First-principles data

When K6Au2Se3S (R3) is calculated with WC (remark: doubtful: it includes the strain energy of another functional's geometry), the energy of mixing from K3AuSe2 and K3AuS2 in the R-3c structure is 1.252 meV/atom.

When K3AuSeS (R3c) is calculated with WC (remark: doubtful: it includes the strain energy of another functional's geometry), the energy of mixing from K3AuSe2 and K3AuS2 in the R-3c structure is 1.875 meV/atom.